First-principles data

compound; method; remark; log10 of the rate of crossing the barrier through the sheet in s⁻¹ (from where it lands, 25 °C); log10 of the rate of crossing the barrier through the sheet in s⁻¹ (from where it lands, 400 °C)
one Se atom on free-standing graphene with a divacancy rebuilt as three pentagons and three heptagons; transition-state theory on RPBE-D3(0) on r²SCAN+rVV10 geometries; "not checked against measurements; bonds of the sheet break open; the atom probably desorbs more easily than it passes; rough, by a factor of ten or more; no tunnelling"; -71.6; -25.4